Simulation summary

Within r2SCAN meta-GGA, an In atom (with a share of the trapped electrons; neighbours O at 2.15, 2.15, 2.27 and 2.45 Å; nearest metal In at 2.97 Å; 3.25 Å from the defect) at interstitial H (charge -1; as a hydroxyl; nearest metals Ga at 2.4 Å, In at 2.6 Å, In at 2.7 Å, Ga at 2.7 Å and Ga at 2.9 Å) in amorphous InGaZnO₄ with a low mass density of 5.53 g cm⁻³ (remark: not checked against measurements; a learned potential made the glass; metals trap two of the electrons, and in HSE06 such forms are almost never as stable as charge +1; without the cell's charged background, about 0.2 eV higher per unit of positive charge; with the core hole its sign may differ) is found to have an In 1s binding energy shift without final-state effects, relative to the In average in the defect-free film of 0.06 eV and a defect-induced initial-state shift in the In 1s binding energy of the same atom of 0.18 eV.